Simulation summary

Within DFT-HSE06, the magnesium-carbon pair (Mg$_\text{C}$–C$_\text{i}$) in C (carbon) (No. 227) is found to have a binding energy (positive if they attract) (Fermi level at the conduction band's bottom) of 1.57 eV.

Within DFT-r2SCAN, CuV$_6$O$_{15}$(001) (No. 2) (outermost layer Cu, subsurface 2 O and, on the other side, outermost layer 2 V, subsurface O, O, O, O, O, O, O, O, 2 V, Cu, 2 O, 2 O, 2 O, 2 V and V$_2$O$_2$) is found to have a mean surface energy of 0.78 J/m² and a mean tensile surface stress averaged over directions of 0.2 N/m.

B2 HoAu(111) (outermost layer Ho, subsurface Au) was studied in DFT-r2SCAN, where its work function equals 2.61 eV.

Nitrogen replacing oxygen in BaPd(PO$_4$)$_2$ (No. 12) (Wyckoff position 8j (0.01, 0.26, 0.31)) was studied in r²SCAN with HSE06 band edges, where its transition level above valence band (+1/0) equals 0.40 eV, its transition level below conduction band (+1/0) equals 2.20 eV, its transition level above valence band (0/-1) equals 2.44 eV and its transition level below conduction band (0/-1) equals 0.16 eV.

Mg on La's site in La3Cu3Sb4 (I-43d) (in the growth that favours it most) was studied in r²SCAN with HSE06 band edges, where its formation energy with Fermi level at valence band top (charge 0) equals 1.28 eV and its formation energy with Fermi level at valence band top (charge -1) equals 1.30 eV.

Fluorine replacing sulfur in Bi$_2$AsS$_2$ (No. 12) (4i site at (0.33, 0, 0.42), under the growth conditions most favorable for the defect) was studied in r²SCAN+rVV10 with HSE06 band edges (remark: further charges may be stable), where its formation energy with Fermi level at valence band top (charge +1) equals 0.32 eV and its formation energy with Fermi level at valence band top (charge -1) equals 1.56 eV.

Within DFT-r2SCAN, Heusler ScPd$_2$Sn(111) (outermost layer Sc, subsurface Pd) is found to have a work function of 2.84 eV.

Within DFT-r2SCAN, Ba$_4$Nb$_2$O$_9$(10$\bar{1}$0) (No. 176) (outermost layer 2 Ba (out of Ba$_2$Nb$_2$), subsurface 2 O, O, O, 2 Nb (out of Ba$_2$Nb$_2$) and 2 O) is found to have a filled surface states above valence top of 0.40 eV and a tensile surface stress averaged over directions of 0.7 N/m.

A random mixed crystal of Si$_{0.633}$Tc$_{0.367}$C (No. 216) was studied in DFT-r2SCAN, where its mixing energy equals 240.1 meV/atom, its interaction parameter equals 2.068 eV per shared site, its net spin moment equals 0.03 μB/atom, its density equals 4.92 g/cm³ and its volume above Vegard's law equals 0.9 %.

Within DFT-HSE06, aluminum interstitial migration in Ge (germanium) (+1 charge state) is found to have a migration barrier (in all three dimensions) of 1.19 eV.

Within DFT-r2SCAN, Sr$_3$Ag$_2$(10$\bar{1}$1) (No. 148) (outermost layer Ag, subsurface Sr and Sr) is found to have an outer atoms move out from slab middle (Ag) of -0.24 Å.

Within DFT-HSE06, SrZn$_2$N$_2$(0001) (No. 164) (outermost layer Zn, subsurface N, from the bulk band edges) is found to have an electron affinity of 2.75 eV.

A random mixed crystal of LaTi$_{0.5}$Y$_{0.5}$O$_3$ (No. 62) was studied in r²SCAN+U, where its formation energy equals -3.68 eV per atom.

Fe2VSi (Fm-3m) was studied in DFT-r2SCAN, where its nearest neighbours (Fe–Si) equals 2.44 Å and its nearest neighbours (Fe–V) equals 2.44 Å.

The (010) surface of Ba4Ru3O10 (Cmce) (ending in O over Ba and RuO, from the bulk band edges) was studied in DFT-HSE06, where its ionization energy equals 3.24 eV.

The magnesium-strontium pair (Mg$_\text{Hf}$–Sr$_\text{Hf}$) in ferroelectric orthorhombic hafnium oxide was studied in DFT-r2SCAN, where its binding energy (positive if they attract) (Mg_Hf(-2) + Sr_Hf(-2) → Mg_Hf–Sr_Hf(-4)) equals -0.55 eV.

YGe(103) (No. 141) (outermost layer Y, subsurface Y and 2 Ge) was studied in DFT-r2SCAN, where its work function equals 3.10 eV.

A zinc-on-calcium antisite in CaZnO$_2$ (No. 33) (growth conditions most conducive to defect formation) was studied in r²SCAN with HSE06 band edges (remark: Its formation energy is below zero at every Fermi level, so either the crystal takes up this defect in bulk, or a competing phase that would limit it isn't listed), where its formation energy with Fermi level in mid gap equals -0.28 eV.

Within DFT-r2SCAN, the aluminum-nitrogen pair (Al$_\text{Zn}$–N$_\text{O}$) in InGaZnO$_4$ (IGZO) (No. 10) (chemically ordered alloy) is found to have a transition level above valence band (+1/0) of 0.50 eV.

Within HSE06 on a learned potential's paths, migration of the oxygen vacancy in Y$_6$MoO$_{12}$ (No. 148) (ion charge: -2, path: the easiest) (remark: In the semilocal functional, the barrier in all three directions came out 0.07 eV below that of the easiest path, which can't be so. The two calculations differ in their size corrections or in the hops that they took to DFT, and both are that unsure. HSE06's barrier rests on the same search, and may be as unsure) is found to have a migration barrier of 0.77 eV.

Within r²SCAN with HSE06 band edges, nitrogen replacing sulfur in HP3-silicon disulfide is found to have a unpaired electrons (charge 0) of 1 and a unpaired electrons (charge -1) of 0.00.

An interstitial hydrogen atom in ZnBe$_3$Se$_4$ (No. 215) (growth conditions most conducive to defect formation) was studied in r²SCAN with HSE06 band edges, where its formation energy with Fermi level in mid gap equals 2.23 eV.

A neutral europium monovacancy in EuZn$_5$ (No. 191) (Eu-rich regime) was studied in DFT-r2SCAN, where its formation energy equals 2.68 eV.

The (010) surface of LiGaCl4 (P21/c) (ending in 2 Cl (out of GaCl3) over GaCl (out of GaCl3), Cl, Li, Li, Cl, GaCl3, GaCl3 and Cl, from the bulk band edges) was studied in DFT-HSE06, where its electron affinity equals 2.99 eV.

Within DFT-HSE06, the (11-1) surface of Li2SnSe3 (Cc) (ending in Sn over Li, from the bulk band edges) is found to have an electron affinity of 4.15 eV.

Within DFT-HSE06, the hafnium-tin pair (Hf$_\text{Si}$–Sn$_\text{Si}$) in α-quartz silica (No. 154) is found to have a net spin moment (charge 0) of 0 μB.

A sulfur-on-indium antisite in corundum-type indium sulfide was studied in DD-RSH-CAM, where its transition level above valence band (+1/0) equals 1.45 eV, its transition level below conduction band (+1/0) equals 0.12 eV, its transition level above valence band (0/-1) equals 1.46 eV and its transition level below conduction band (0/-1) equals 0.11 eV.

The (10-17) surface of SrCaSe2 (R-3m) (ending in half a plane of Ca over Se, from the bulk band edges) was studied in r²SCAN+rVV10, where its ionization energy equals 4.65 eV.

The tungsten-yttrium pair (W$_\text{Hf}$–Y$_\text{Hf}$) in ordered Hf$_{0.5}$Zr$_{0.5}$O$_2$ (No. 7) (chemically ordered alloy) was studied in DFT-HSE06 (remark: some electrons of W_Hf–Y_Hf(-4) may be the host's own; some electrons of W_Hf(-3) may be the host's own), where its binding energy (positive if they attract) (W_Hf(-3) + Y_Hf(-1) → W_Hf–Y_Hf(-4)) equals -0.23 eV.

A random mixed crystal of Ni$_{0.25}$Mn$_{0.75}$O (No. 225) was studied in r²SCAN+U, where its mean sizes of spin moments in atomic spheres (Mn) equals 4.20 μB and its mean sizes of spin moments in atomic spheres (Ni) equals 1.66 μB.

Within r²SCAN with HSE06 band edges, an oxygen-on-fluorine antisite in Sr$_3$B$_6$O$_{11}$F$_2$ (No. 4) (2a site (0.34, 0.44, 0.9), most favorable growth conditions for the defect) (remark: further charges may be stable) is found to have a formation energy with Fermi level at valence band top (charge 0) of 1.78 eV.

A pair of Ba_Si and Si_Ba antisite defects in barium tetragermanate-type BaSi$_4$O$_9$ (No. 150) (charge: 0) was studied in DFT-r2SCAN (remark: ends as another defect, in which an exchanged atom lies far from the site that it was given), where its energy to exchange two nearby atoms equals 7.14 eV.